LiFeCl6 [P-1, triclinic] was studied in PBEsol+DMFT, where its maximum dynamically screened moment of a d shell in the paramagnetic state equals 3.170 μ_B and its instantaneous d-shell moment (maximum over sites) equals 3.407 μ_B.
Within PET-MAD-S 1.6+D3(BJ) (machine-learned potential), MgZnSi2Sb3P [P1, triclinic] (+1.6% uniaxial strain along [001]) is found to have a volume per atom of 26.0 Å3/atom.
B4P2AsSb [P-4m2, tetragonal] was studied in r2SCAN meta-GGA, where its ΔH_f equals -0.10 eV per atom.
Within HSE06 hybrid DFT, Ca2SbBr [R-3m, rhombohedral] (on the lattice of Sr2SbBr) is found to have a calculated direct band gap of 1.751 eV.